Simulation summary

crystal & symmetry & theory & remark & mixing energy relative to Bi4Se4TeS and Sc4Se4TeS in the C2/m structure [meV/atom] \\
\hline
Bi3ScSe4TeS & Cm & B3LYP & doubtful: it includes the strain energy of another functional's geometry & -2.442 \\